Within SCAN, CdSn2Se2Te in C2, No. 5 (C2 order with 50% unlike pairs) is found to have a N(E) within ~0.4 eV of E_F of 0.125 states/eV per atom.

Within DFT-PBEsol, a two-dimensional structure of ZrSnSe3Te (+3% biaxial strain in its plane) (remark: without LO-TO splitting) is found to have a highest optical phonon frequency at Γ of 238 1/cm.

B2 RuTa in Pm-3m, No. 221 was studied in PW91 (remark: without LO-TO splitting), where its highest optical phonon frequency at Γ equals 131 1/cm.

Within r²SCAN+SOC, BaSrHfSnO6 in Pmmm, No. 47 (-0.8% uniaxial strain along [010]) is found to have a V/N of 13.9 A^3/atom.

A two-dimensional structure of GaSbSe2Te (+3% biaxial strain in its plane) was studied in DFT-PBE (remark: doubtful), where its ionization potential equals 5.57 eV.

Within rigid-ion Morse (force field), magnesium orthostannate (Mg2SnO4) in Pbam, No. 55 is found to have an incompressibility of 144 GPa.

Within DFT-PBEsol, Ba8As4OH2 in I4/mmm, No. 139 is found to have a ΔH_f of -1.20 eV per atom.

Hg2PbS2Se in I-4m2, No. 119 was studied in DFT-HSE06, where its calculated band gap equals 1.10 eV.

Within MACE-MPA-0 (machine-learned potential), SnGeSe4 in Cmmm, No. 65 (remark: doubtful: it relaxed to a cell whose proportions differ from the given one's by over 8%) is found to have a V/N of 26.3 A^3/atom.

HfWGeSiO8 in P-1 was studied in PET-MAD-S 1.6 (machine-learned potential), where its V/N equals 10.1 A^3/atom.

Within r²SCAN+D3(BJ)-ATM, α-SnO in P4/nmm (started as Cmce) is found to have an isotropic shear modulus μ (Hill approximation) of 28.39 GPa, a Young's modulus (Voigt–Reuss–Hill average) of 69.65 GPa, a second-order elastic constant C11 of 107.4 GPa, a second-order elastic constant C12 of 94.47 GPa, a second-order elastic constant C13 of 12.98 GPa and a second-order elastic constant C33 of 34.89 GPa.

Within DFT-PBEsol, Pb2SnTiO6 in P4mm, No. 99 (at 12 GPa) is found to have a V/N of 12.1 A^3/atom.